Simulation summary

At the PET-OMat-S (machine-learned potential) level, a neutral missing Ag atom (site 4 of 5) in Ag₁₂Zn₃Ga (space group P4/mmm) (32-atom cell, from the pure elements) shows a defect formation enthalpy ΔH_f of 0.6 eV. According to OFR2, a La dopant on a Sr site (14-fold site) in Ba₂Sr₃InGa₅ (space group P-6m2) (1 in 12) (remark: doubtful: it includes the strain energy of another functional's geometry) has a substitution energy E_sub of -0.4 eV. According to HSE06, TaRuCu4 (space group F-43m) (remark: doubtful: it includes the strain energy of another functional's geometry) has an enthalpy of formation of 0.0 eV per atom. According to LDA, a neutral Mo-on-Co antisite (site 3 of 4) in TaNb2MoCo12 (space group I4mm) (32-atom cell, from the pure elements) (remark: doubtful: it includes the strain energy of another functional's geometry) has a defect formation enthalpy ΔH_f of 0.9 eV. At the r2SCAN level, WRu₂Zn (space group Fm-3m) shows a density of electronic states g(E) within roughly 0.4 eV on either side of the Fermi level of 0.169 states/eV per atom. At the AM05 level, the (11-20) surface of Hg2Zn3Se3Te2 (space group R3m) (4.2 Å film) shows a conduction band minimum below the vacuum level of 3.3 eV. According to vdW-DF-cx, a Ga dopant on an Al site in cubic AlF₃ (1 in 16) (remark: doubtful: it includes the strain energy of another functional's geometry) has a substitution energy E_sub of 4.1 eV. According to BEEF-vdW, a Ti dopant on a Ta site in TaMo₃ (space group P4/nmm) (1 in 8) (remark: doubtful: it includes the strain energy of another functional's geometry) has a substitution energy E_sub of -0.1 eV. At the AM05 level, a Ti dopant on a Mn site (site 2 of 3) in VMn₃Se₆ (space group R3) (1 in 9) (remark: not the ground state) shows a density of electronic states g(E) within roughly 0.4 eV on either side of the Fermi level of 0.832 states/eV per atom, a spin polarisation near the Fermi level of 0.04 %, a M_tot per cell of 27.16 Bohr magnetons and a maximum local spin moment of 3.215 Bohr magnetons. According to BLYP+D3, a Zn dopant on a Si site (site 1 of 2) in α-Si₃N₄ (1 in 12) (remark: doubtful: it includes the strain energy of another functional's geometry) has a substitution energy E_sub of 5.7 eV. According to PBEsol, the Sc₃RuCo₂Sn₃ (10-10) surface (space group P-62m) (6.4 Å film) has a work function Φ of 3.9 eV. At the PBEsol level, the CaCo₂As₂ (100) surface (space group P4/nmm) (6.1 Å film) shows a surface energy of 1.1 J m-2. According to MACE-MPA-0 (machine-learned potential), Ta substituting for W (site 5 of 5) in W5MoIr5Cu (space group Pm) (1 in 10) has a substitution energy E_sub of -0.6 eV. At the PET-MAD-S 1.6 (machine-learned potential) level, spinel Sn₃N₄ shows an empirically predicted hardness H_V of 15.51 GPa, a longitudinal sound speed in the polycrystalline material of 6.604 km/s, a shear sound speed (polycrystalline) of 3.721 km/s and an elastic-constant Debye temperature T_D of 521.8 K. In experiments on Sn3N4 (Fd-3m), the Vickers hardness is 11 GPa (γ, spinel). At the MS-PBEl level, U₂Pt₂In (space group P4/mbm) (remark: not the ground state; doubtful: it includes the strain energy of another functional's geometry) shows an enthalpy of formation of -0.4 eV per atom. According to r2SCAN, the YFe₂BSi (100) surface (space group I4mm) (7.4 Å film) has a magnetization M of 0.8 Bohr magnetons per atom.